Al₂Zn₄Y₃ (C2/m) / DFT (r2SCAN) / ħω_p 3.91 eV / Fermi-surface rms average of vF 4.48 ×10⁵ m/s / ρ·λ 15.6 ×10⁻¹⁶ Ω m² / lowest free-carrier plasma energy 3.65 eV / highest plasma frequency ωp in any direction 4.23 eV / figure of merit ρλ along the optimal transport axis 12.9 ×10⁻¹⁶ Ω m²